{"compound": "Ba2ZnHfTe5", "space_group": "Cmc21", "method": "r2SCAN+rVV10 shifted to the HSE06 gap", "calculated excess of the optical onset over the energy gap [eV]": 0.31, "direct absorption onset at α = 10 μm⁻¹ [eV]": 2.29, "absorption coefficient at 589 nm from direct transitions [per μm]": 2.0, "theoretical maximum power conversion efficiency of a 0.5 μm thick solar cell from direct absorption [%]": 19.9}
{"compound": "tetragonal CaCrMnC₂", "space_group": "I-4m2, no. 119", "method": "r²SCAN", "remark": "metallic, and in good metals electrons carry most of the heat", "Pugh's ratio B/G": 2.15, "longitudinal speed of sound [km/s]": 6.25, "shear-wave speed cs [km/s]": 3.35, "Debye sound velocity vD [km/s]": 3.74, "ΘD [K]": 474, "κph,min [W/(m·K)]": 1.3}
{"compound": "triclinic C₁₆H₁₀BrNO₃", "space_group": "P-1, no. 2", "method": "r2SCAN+rVV10", "V/N [Å³ per atom]": 10.1}
{"compound": "orthorhombic Pd₅Pt₆Sb", "space_group": "Immm, no. 71", "method": "r²SCAN", "Re(ε) at 633 nm": -15, "imaginary part of the dielectric constant at a wavelength of 633 nm": 22}
{"compound": "rhombohedral Rh₂AgB", "space_group": "R3m, no. 160", "method": "r²SCAN", "Im ε_inter at ħω = 3 eV": 9.3, "Im ε_inter at ħω = 5 eV": 7.3}
{"compound": "monoclinic Na₅AuSe₁₂", "space_group": "P2₁, no. 4", "method": "HSE", "calculated lowest direct bandgap [eV]": 1.64, "calculated band gap including spin-orbit coupling [eV]": 1.53, "calculated lowest direct bandgap including spin-orbit interaction [eV]": 1.62}
{"compound": "monoclinic Zr₂TiNi₄As₄", "space_group": "Pm, no. 6", "method": "r²SCAN", "number of 4d electrons per zirconium atom in filled states": 3.2, "normalized first moment of the occupied Zr 4d projected density of states about EF [eV]": -3.06, "number of 3d electrons per titanium atom in filled states": 3.0, "normalized first moment of the occupied Ti 3d projected density of states about EF [eV]": -2.33, "number of 3d electrons per nickel atom in filled states": 8.9, "normalized first moment of the occupied Ni 3d projected density of states about EF [eV]": -2.30}
{"compound": "orthorhombic LaNi₂Al₅", "space_group": "Immm, no. 71", "method": "r²SCAN", "remark": "metallic, and in good metals electrons carry most of the heat", "carrier thermal conductivity at 300 K according to the Wiedemann–Franz law [W/(m·K)]": 64, "Pugh's ratio B/G": 1.52, "longitudinal speed of sound [km/s]": 6.32, "shear-wave speed cs [km/s]": 3.74, "Debye sound velocity vD [km/s]": 4.14, "ΘD [K]": 480, "κph,min [W/(m·K)]": 1.2}
{"compound": "orthorhombic SrZr₄N₆", "space_group": "Cmcm, no. 63", "method": "r2SCAN shifted to the HSE06 gap", "refractive index n along [100] at λ = 589 nm": 3.36, "real part of the refractive index for E ∥ b at 589 nm": 3.26, "refractive index along the c axis at 589 nm": 3.02}
{"compound": "tetragonal CaBi₂S₂F₄", "space_group": "I4/mmm, no. 139", "method": "r²SCAN", "shortest Ca–F bond length [Å]": 2.37, "shortest Bi–F bond length [Å]": 2.57, "shortest Bi–S bond length [Å]": 2.82}
{"compound": "orthorhombic Sr₂Cu₃Ge₅", "space_group": "Ibam, no. 72", "method": "r²SCAN", "Sr 4d PDOS at EF (states/eV/Sr atom)": 0.20, "Cu 3d PDOS at EF (states/eV/Cu atom)": 0.10, "Ge 4s PDOS at EF (states/eV/Ge atom)": 0.038, "Ge 4p PDOS at EF (states/eV/Ge atom)": 0.32}
{"compound": "monoclinic TlPu₂Cl₆", "space_group": "C2/m, no. 12", "method": "r2SCAN+U", "m(Pu) [μ_B]": 5.12}
{"compound": "tetragonal SrTaRuAs₂", "space_group": "I-4m2, no. 119", "method": "r²SCAN", "ρλ figure of merit along the worst transport axis [×10⁻¹⁶ Ω m²]": 87.0}
{"compound": "rhombohedral Sm₂Rh₃Ge", "space_group": "R-3m, no. 166", "method": "r²SCAN", "ρλ figure of merit along the worst transport axis [×10⁻¹⁶ Ω m²]": 17.9}
{"compound": "cubic Sc₂CuAl", "space_group": "Fm-3m, no. 225", "method": "r²SCAN", "CIELAB lightness": 74, "CIE a*": 0.00, "CIE 1976 b* coordinate": 5, "CIELAB chroma": 5}
{"compound": "orthorhombic C₈H₆O₅Zn", "space_group": "Pca2₁, no. 29", "method": "r2SCAN+rVV10 shifted to the HSE06 gap", "refractive index n along [100] at λ = 589 nm": 1.62, "real part of the refractive index for E ∥ b at 589 nm": 1.78, "refractive index along the c axis at 589 nm": 1.92}